Simulation summary

Mg2IrAu [Fm-3m] / r²SCAN / density: 11.50 g/cm³ / cohesive energy: 3.94 eV/atom / states at Fermi level: 0.36 per eV per atom
ZrVAs [Pnma] / GGA-PBE / formation energy: -0.86 eV/atom